First-principles data

PBE predicts that Ga4InAs2Sb3 (R3m) has a mass density of 5.243 g cm⁻³, an average nearest-neighbor distance of 2.614 Å, an a of 4.328 Å, a cell parameter along the c axis of 53.23 Å and a mean In-site bond distance (CN = 4) of 2.745 Å.
PBEsol gives NiVSbO6 (Cc, monoclinic) (remark: not the ground state) a mass density of 4.447 g cm⁻³, an average nearest-neighbor distance of 1.809 Å, an a of 10.37 Å, a b-axis length of 8.994 Å, a cell parameter along the c axis of 5.595 Å and a conventional-cell β of 110.4 °.
PBE predicts that Li3CaMnAs3 (R-3) has a mass density of 3.521 g cm⁻³, an average nearest-neighbor distance of 2.497 Å, an a of 7.079 Å, a cell parameter along the c axis of 22.20 Å and a d_avg (As site to first-shell neighbours) of 2.311 Å.
PBE gives Na2TaSbO6 (R-3, rhombohedral) (pressurized to 9 GPa) a mass density of 6.459 g cm⁻³, an average nearest-neighbor distance of 2.036 Å and a mean Na-site bond distance (CN = 3) of 2.293 Å.
PBEsol gives rock salt zirconium(III) nitride (Fm-3m, cubic) (biaxially strained by +3% in the (110) plane) a mass density of 7.130 g cm⁻³, an average nearest-neighbor distance of 2.288 Å, a minimum distance from N to its nearest neighbors of 2.288 Å, a d_max from N to its first coordination shell of 2.344 Å and an ε_zz (z normal to the (110) plane) of -2.038 %. Measurements on unstrained ZrN (fcc, Fm-3m) find a density of 7.32 g/cm³.
PBEsol gives NbSiC2 (P63mc, hexagonal) a mass density of 4.944 g cm⁻³, an average nearest-neighbor distance of 1.955 Å, an a of 3.203 Å, a cell parameter along the c axis of 10.96 Å and a mean Nb-site bond distance (CN = 4) of 2.071 Å.
PBEsol predicts that Cd2LaSbO6 (R-3, rhombohedral) (remark: doubtful) has a mass density of 6.877 g cm⁻³ and a cell parameter along the c axis of 14.48 Å.
PBEsol predicts that ordered Ba0.5Sr0.5TiO3 (Amm2, orthorhombic) has a mass density of 5.626 g cm⁻³, an average nearest-neighbor distance of 2.073 Å, an a of 7.862 Å, a b-axis length of 5.589 Å, a cell parameter along the c axis of 5.598 Å and a mean Ti-site bond distance (CN = 6) of 1.976 Å.
PBE predicts that ordered W0.25Mo0.75N (Cmce, orthorhombic) (remark: doubtful: the cells may differ in a second way, such as a distortion that only some of them made, so their differences needn't come from the stated change) has a mass density of 10.82 g cm⁻³, an average nearest-neighbor distance of 2.177 Å, an a of 5.719 Å, a b-axis length of 9.908 Å and a cell parameter along the c axis of 5.715 Å.
PBEsol gives KNbO3 (P4mm) a mass density of 4.670 g cm⁻³, an a of 3.970 Å and a cell parameter along the c axis of 4.061 Å. In the lab, KNbO3 (P4mm) shows a = 3.997, c = 4.064 Å (tetragonal, phase above 224 C). In the lab, KNbO3 (orthorhombic, Amm2) shows a density of 4.621 g/cm³ (single crystal).
r2SCAN+D3(BJ) predicts that dimercury diiodide (HgI) (F-43m, cubic) has a mass density of 5.907 g cm⁻³, an average nearest-neighbor distance of 3.104 Å, an a of 7.168 Å and a minimum nearest-neighbour distance for Hg of 3.104 Å. Experimentally, HgI (tetragonal, I4/mmm) has a density of 7.7 g/cm³.
PBE+D3(BJ) predicts that In2SeS (P3m1) (P3m1 order with 33% unlike pairs) has a mass density of 5.098 g cm⁻³, an average nearest-neighbor distance of 2.598 Å, an a of 3.958 Å and a cell parameter along the c axis of 32.71 Å.
PBEsol predicts that calcium dichloride (CaCl2) (Fm-3m, cubic) has a mass density of 2.529 g cm⁻³, an average nearest-neighbor distance of 2.871 Å, an a of 6.631 Å and a mean Cl-site bond distance (CN = 4) of 2.871 Å. In experiments on CaCl2 (Pnnm), the density is 2.15 g/cm³ (given as specific gravity).
rev-vdW-DF2 predicts that ordered W0.5Mo0.5S3 (Amm2, orthorhombic) has a mass density of 4.627 g cm⁻³, an average nearest-neighbor distance of 2.258 Å, an a of 4.663 Å, a b-axis length of 4.531 Å, a cell parameter along the c axis of 16.04 Å and a d_avg (S site to first-shell neighbours) of 2.336 Å.
r2SCAN predicts that ordered Na0.5Li0.5TaS3 (Cmmm, orthorhombic) has a mass density of 4.772 g cm⁻³, an average nearest-neighbor distance of 2.506 Å, an a of 9.155 Å, a b-axis length of 9.187 Å, a cell parameter along the c axis of 4.834 Å and a mean S-site bond distance (CN = 2) of 2.423 Å.
r2SCAN gives TaVO5 (Cmcm) a mass density of 4.665 g cm⁻³, an average nearest-neighbor distance of 1.810 Å, an a of 7.005 Å, a b-axis length of 8.953 Å, a cell parameter along the c axis of 7.081 Å and a mean V-site bond distance (CN = 5) of 1.777 Å.
PBEsol gives ordered Sn0.5Ge0.5O (R-3m, rhombohedral) a mass density of 6.484 g cm⁻³, an average nearest-neighbor distance of 2.394 Å, an a of 3.401 Å, a cell parameter along the c axis of 17.13 Å and a mean O-site bond distance (CN = 6) of 2.430 Å.
PBEsol gives FeCoPd2 (Fm-3m, cubic) a mass density of 10.35 g cm⁻³, an average nearest-neighbor distance of 2.575 Å, an a of 5.947 Å and a mean Pd-site bond distance (CN = 8) of 2.575 Å.
PBE gives Ni2AuAg (C2/m, monoclinic) (↑↓↑↓ spin stacking of (010) planes) a mass density of 12.10 g cm⁻³ and an average nearest-neighbor distance of 2.685 Å.
rev-vdW-DF2 gives Y2Ge2O5 (P-3m1, trigonal) a mass density of 5.042 g cm⁻³, an average nearest-neighbor distance of 2.295 Å, an a of 3.471 Å, a cell parameter along the c axis of 12.72 Å and a mean Y-site bond distance (CN = 3) of 2.145 Å.
PBEsol predicts that Ti3Ta2Al11 (P4mm, tetragonal) ([100] axis strained uniaxially by +3.6%) has a mass density of 5.244 g cm⁻³, an average nearest-neighbor distance of 2.770 Å, a minimum distance from Al to its nearest neighbors of 2.745 Å, a d_max from Al to its first coordination shell of 2.946 Å and a mean lateral strain ε_lat of -0.956 %.
PBE predicts that BaSnZrNbO6 (P4mm, tetragonal) has a mass density of 6.202 g cm⁻³, an average nearest-neighbor distance of 2.207 Å, an a of 4.154 Å, a cell parameter along the c axis of 8.321 Å and a mean Sn-site bond distance (CN = 12) of 2.926 Å.
PBE gives CdGeN2 (P3m1) a mass density of 6.294 g cm⁻³, an average nearest-neighbor distance of 1.946 Å, an a of 3.334 Å, a cell parameter along the c axis of 5.838 Å and a mean Cd-site bond distance (CN = 4) of 2.219 Å.
PBE predicts that MgCu3 (Cmmm, orthorhombic) has a mass density of 6.561 g cm⁻³, an average nearest-neighbor distance of 2.629 Å, an a of 5.504 Å, a b-axis length of 6.873 Å, a cell parameter along the c axis of 2.876 Å and a mean Cu-site bond distance (CN = 12) of 2.691 Å.